Calculated properties

Within PBEsol at r2SCAN's lattice, the complex formed by Be replacing Ga and a Ga-site vacancy in zinc-blende GaAs (space group F$\bar{4}$3m, no. 216) (defect charge -1, Cs point symmetry) (remark: the ground state's spin is unsure) is found to have a mean distance from Be to 4 As neighbours (for the defect's Be, 64-site cell, one k-point) of 2.303 Å.